Computed values

| Crystal | Space group | Case | Method | Lattice constant a [Å] | Mean distance from the doped site to its 4 nearest neighbours [Å] | Change in volume per atom [%] |
|---|---|---|---|---|---|---|
| CuBC4N4 | P-43m | Zr_Cu, 1/4 substitution | r²SCAN | 5.448 | 2.118 | 3.556 |